{"formula": "V6BiN2", "sg": "P312", "xc": "GGA-PBE", "density of states within about 0.2 eV of the Fermi level [states/eV per atom]": 0.871}
{"formula": "ordered Sn0.375Si0.625", "sg": "P3m1", "case": "fixed Ge3Si5 cell", "xc": "GGA-PBEsol", "density of states within about 0.2 eV of the Fermi level [states/eV per atom]": 0.235}
{"formula": "TaCo2", "sg": "Fd-3m", "xc": "r²SCAN", "density of states within about 0.2 eV of the Fermi level [states/eV per atom]": 0.778, "spin polarisation near the Fermi level [%]": 24.41, "largest spin moment on one atom [μB]": 1.517}
{"formula": "MnTe", "sg": "P63/mmc", "case": "+3% (11-20) biaxial strain, out-of-plane dimension fixed", "xc": "WC", "remark": "doubtful", "density of states within about 0.2 eV of the Fermi level [states/eV per atom]": 0.240}
{"formula": "TiVGe4", "sg": "F222", "xc": "GGA-PBE", "density of states within about 0.2 eV of the Fermi level [states/eV per atom]": 0.462, "shear modulus (Hill average) [GPa]": 78.30, "Young's modulus (Hill average) [GPa]": 190.7}
{"formula": "Ta2W2MoN5", "sg": "P3m1", "case": "+0.8% biaxial strain in the (0001) plane", "xc": "GGA-PBEsol", "remark": "doubtful: the k-mesh, or the interpolation on it, may be too coarse", "density of states within about 0.2 eV of the Fermi level [states/eV per atom]": 0.394}
{"formula": "RuNiCu2Al4", "sg": "Pmmm", "xc": "LDA (VWN)", "density of states within about 0.2 eV of the Fermi level [states/eV per atom]": 0.353}
{"formula": "HfAgGa2", "sg": "P4/mmm", "xc": "r²SCAN", "density of states within about 0.2 eV of the Fermi level [states/eV per atom]": 0.296, "mean Fermi velocity [10⁵ m/s]": 7.687}
{"formula": "Ga3AlN3Sb", "sg": "Pmm2", "xc": "r²SCAN", "density of states within about 0.2 eV of the Fermi level [states/eV per atom]": 0.163}
{"formula": "NiCu", "sg": "Pmmn", "case": "+1.5% biaxial strain in the (001) plane, other dimensions held", "xc": "PW91", "density of states within about 0.2 eV of the Fermi level [states/eV per atom]": 0.976, "mean Fermi velocity [10⁵ m/s]": 2.312}
{"formula": "ordered W0.5Mo0.5", "sg": "Cmmm", "xc": "SCAN", "density of states within about 0.2 eV of the Fermi level [states/eV per atom]": 0.476, "mean Fermi velocity [10⁵ m/s]": 8.225}
{"formula": "NiAl", "sg": "P-6m2", "case": "fixed NiPt cell", "xc": "GGA-PBEsol", "density of states within about 0.2 eV of the Fermi level [states/eV per atom]": 0.506, "mean Fermi velocity [10⁵ m/s]": 4.811, "largest spin moment on one atom [μB]": 0.000}